{"compound": "TiAl", "space_group": "P-6m2", "system": "-3% biaxial strain in the (0001) plane", "method": "LDA", "lowest ω_opt(Γ) (< 0 if imaginary) [cm^-1]": 182.3}